Calculated properties

r²SCAN run on O1 Zn1(010) in Pbca, 9.6 Å film finished: specific surface energy = 0.9 J m-2
r²SCAN run on ScPd2Pb in Fm-3m, (110) surface, 9.3 Å film finished: specific surface energy = 1.0 J m-2